DFT results

## Cu3Au-type PtNi3, AFM stacking of FM (111) layers
HSEsol results
magnetic moment per atom: 0.0 μ_B/atom
expt.: PtNi3 (Cu3Au type, Pm-3m): saturation moment per atom 0.415 μB (0 K, ordered state)

## C14H20CuF12N2O2 in P2/c
HSE03 results
magnetic moment per atom: 0.0 μ_B/atom

## VTaCoSi2 in I-4m2, lattice parameters set to ZrTaCoSi2 values
MS0 results
magnetic moment per atom: 0.8 μ_B/atom

## UFe4Si4 in I4/m, (001) biaxial strain, ε∥ = +3.6%, ε⊥ = 0
PBEsol+SOC results
remark: not the ground state
magnetic moment per atom: 0.2 μ_B/atom